HSE06 on r2SCAN geometries predicts that an O atom (bonded to 2 In, 1 Ga and 1 Zn; 3.69 Å from the defect) at interstitial H (charge -1; as a hydroxyl; nearest metals Zn at 2.6 Å, In at 2.6 Å, In at 2.9 Å, In at 2.9 Å and In at 3.0 Å) in amorphous 2:1:2 indium-gallium-zinc oxide (remark: such values missed their lab check; a learned potential made the glass; it may ionize in a larger cell; metals trap two of the electrons, and in HSE06 such forms are almost never as stable as charge +1) has a ¹⁷O quadrupolar coupling constant C_Q of 1.17 MHz.
LAK on r2SCAN geometries predicts that an O atom (bonded to 1 In and 3 Zn; 3.13 Å from the defect) at interstitial H (charge -1; as H on metal; nearest metals Zn at 1.7 Å, Zn at 1.7 Å, Zn at 1.7 Å, Zn at 3.3 Å and Zn at 3.4 Å) in amorphous In-Zn mixed oxide with a molar In-to-Zn ratio of 1:5 (remark: such values missed their lab check; a learned potential made the glass; usually not the lowest form at this charge) has a ¹⁷O quadrupolar coupling constant C_Q of 1.61 MHz.
LAK on r2SCAN geometries gives an O atom (bonded to 4 Zn; 3.41 Å from the defect) at an O vacancy holding one H (charge +1; as H on metal; the missing O was bonded to 2 In and 2 Zn; nearest metals Zn at 2.0 Å, In at 2.3 Å, In at 2.3 Å, Zn at 3.0 Å and Zn at 3.1 Å) in amorphous In-Ga-Zn oxide (In:Ga:Zn = 2:1:3) (remark: such values missed their lab check; a learned potential made the glass) a ¹⁷O quadrupolar coupling constant C_Q of 2.43 MHz.
HSE06 on r2SCAN geometries predicts that an O atom (bonded to 3 Ga; 2.65 Å from the defect) at an O vacancy (charge 0; the missing O was bonded to 1 In and 2 Ga; nearest metals Ga at 1.6 Å, Ga at 2.1 Å, In at 2.2 Å, Ga at 3.0 Å and Ga at 3.3 Å) in amorphous In-Ga mixed oxide with a molar In-to-Ga ratio of 1:5 (remark: such values missed their lab check; a learned potential made the glass) has a ¹⁷O quadrupolar coupling constant C_Q of 6.03 MHz.
LAK on r2SCAN geometries gives an O atom (bonded to 1 Ga and 3 Zn; 2.55 Å from the defect) (the higher in coupling of 2 such) at an O vacancy with one H 2.4 Å away (charge -1; as H on metal; the missing O was bonded to 4 Zn; the metals nearest to the vacant site are Zn at 1.6 Å, Zn at 1.6 Å, Zn at 1.8 Å, Zn at 2.3 Å and Zn at 3.2 Å) in amorphous Ga-Zn mixed oxide with a molar Ga-to-Zn ratio of 1:5 (remark: such values missed their lab check; a learned potential made the glass; the structure isn't a minimum in HSE06; it may ionize in a larger cell; metals trap two of the electrons, and in HSE06 such forms are almost never as stable as charge +1) a ¹⁷O quadrupolar coupling constant C_Q of 3.06 MHz.
HSE06 on r2SCAN geometries gives an O atom (bonded to 2 In, 1 Ga and 1 Zn; 2.67 Å from the defect) at an O vacancy holding two H (charge 0; as two H on metals; the missing O was bonded to 1 In, 1 Ga and 2 Zn; nearest metals Ga at 1.6 Å, Zn at 1.9 Å, In at 2.5 Å, Zn at 2.7 Å and Zn at 3.4 Å) in amorphous 4:2:3 indium-gallium-zinc oxide (remark: such values missed their lab check; a learned potential made the glass) a ¹⁷O quadrupolar coupling constant C_Q of -2.42 MHz.
r2SCAN with semicore states gives an O atom (bonded to 4 In at 2.11 to 2.28 Å) in amorphous In-Ga mixed oxide with a molar In-to-Ga ratio of 2:1 (defect-free, quenched sample 6) (remark: such values missed their lab check; a learned potential made the glass; the sign means little, as η is near 1) a ¹⁷O quadrupolar coupling constant C_Q of 1.98 MHz.
r2SCAN gives an O atom (bonded to 3 In and 1 Zn; 3.51 Å from the defect) at an O vacancy with one H 3.9 Å away (charge -1; as H on metal; the missing O was bonded to 2 In and 1 Ga; the metals nearest to the vacant site are In at 1.6 Å, In at 2.0 Å, In at 2.9 Å, In at 3.5 Å and Ga at 3.5 Å) in low-density amorphous InGaZnO4 (5.24 g/cm³) (remark: such values missed their lab check; a learned potential made the glass; metals trap two of the electrons, and in HSE06 such forms are almost never as stable as charge +1) a ¹⁷O quadrupolar coupling constant C_Q of 1.93 MHz and an asymmetry parameter of the nuclear quadrupole interaction of 0.74.
LAK on r2SCAN geometries predicts that an O atom (bonded to 1 In and 2 Ga; 3.43 Å from the defect) at an O vacancy (charge 0; the missing O was bonded to 1 In and 2 Ga; nearest metals Ga at 1.5 Å, Ga at 1.7 Å, In at 2.3 Å, In at 3.5 Å and In at 3.6 Å) in amorphous In-Ga mixed oxide with a molar In-to-Ga ratio of 1:1 (remark: such values missed their lab check; a learned potential made the glass) has a ¹⁷O quadrupolar coupling constant C_Q of -4.99 MHz.
r2SCAN predicts that an O atom (bonded to 3 In; 3.58 Å from the defect) at an O vacancy (charge +2; the missing O was bonded to 4 In; nearest metals In at 2.2 Å, In at 2.4 Å, In at 2.5 Å, In at 2.7 Å and In at 3.6 Å) in amorphous In-Ga-Zn oxide (In:Ga:Zn = 4:1:1) (remark: such values missed their lab check; a learned potential made the glass) has a ¹⁷O quadrupolar coupling constant C_Q of 4.00 MHz and an asymmetry parameter of the nuclear quadrupole interaction of 0.26.
r2SCAN gives an O atom (neighbours Zn at 2.03 Å (which has 4 O), In at 2.18 Å (4 O), In at 2.42 Å (5 O), In at 2.42 Å (6 O); 2.07 Å from the defect) at an O vacancy (charge +2; the missing O was bonded to 1 In and 2 Zn; nearest metals Zn at 2.0 Å, Zn at 2.1 Å, In at 2.2 Å, Zn at 3.4 Å and Zn at 3.6 Å) in amorphous In-Zn mixed oxide with a molar In-to-Zn ratio of 1:1 (remark: such values missed their lab check; a learned potential made the glass) a ¹⁷O quadrupolar coupling constant C_Q of 4.16 MHz and an asymmetry parameter of the nuclear quadrupole interaction of 0.68.
r2SCAN gives an O atom (bonded to 1 In, 1 Ga and 1 Zn; 3.98 Å from the defect) at an O vacancy with one H 2.3 Å away (charge -1; as H on metal; the missing O was bonded to 1 Ga and 3 Zn; the metals nearest to the vacant site are Ga at 1.5 Å, Zn at 1.7 Å, Zn at 1.7 Å, Zn at 2.6 Å and In at 3.4 Å) in amorphous 1:3:6 indium-gallium-zinc oxide (remark: such values missed their lab check; a learned potential made the glass; metals trap two of the electrons, and in HSE06 such forms are almost never as stable as charge +1) a ¹⁷O quadrupolar coupling constant C_Q of 3.80 MHz and an asymmetry parameter of the nuclear quadrupole interaction of 0.14.
LAK on r2SCAN geometries predicts that an O atom (bonded to 3 Ga at 1.84 to 2.00 Å) (the higher in coupling of 2 such) in amorphous Ga2O3 (a-Ga2O3) (defect-free, quenched sample 8) (remark: such values missed their lab check; a learned potential made the glass; the sign means little, as η is near 1) has a ¹⁷O quadrupolar coupling constant C_Q of 5.47 MHz.
LAK on r2SCAN geometries gives an O atom (bonded to 3 In and 1 Zn; 2.85 Å from the defect) at an O vacancy holding one H (charge -1; as H on metal; the missing O was bonded to 4 In; nearest metals In at 1.9 Å, In at 2.0 Å, In at 2.3 Å, In at 2.9 Å and Zn at 3.7 Å) in amorphous In-Zn mixed oxide with a molar In-to-Zn ratio of 5:1 (remark: such values missed their lab check; a learned potential made the glass; it may ionize in a larger cell; metals trap two of the electrons, and in HSE06 such forms are almost never as stable as charge +1) a ¹⁷O quadrupolar coupling constant C_Q of 4.29 MHz.
HSE06 on r2SCAN geometries predicts that an O atom (bonded to 3 Ga; 2.74 Å from the defect) at an O vacancy (charge 0; the missing O was bonded to 2 Ga and 1 Zn; nearest metals Zn at 1.3 Å, Ga at 1.5 Å, Ga at 2.9 Å, Ga at 3.2 Å and Ga at 3.3 Å) in amorphous 1:4:1 indium-gallium-zinc oxide (remark: such values missed their lab check; a learned potential made the glass) has a ¹⁷O quadrupolar coupling constant C_Q of 5.23 MHz.
r2SCAN predicts that an O atom (bonded to 3 In; 3.58 Å from the defect) at an O vacancy (charge 0; the missing O was bonded to 4 In; nearest metals In at 1.7 Å, In at 2.4 Å, In at 2.5 Å, In at 2.8 Å and Zn at 3.7 Å) in amorphous In-Zn mixed oxide with a molar In-to-Zn ratio of 2:1 (remark: such values missed their lab check; a learned potential made the glass; includes a lasting rearrangement of the glass) has a ¹⁷O quadrupolar coupling constant C_Q of 6.12 MHz and an asymmetry parameter of the nuclear quadrupole interaction of 0.43.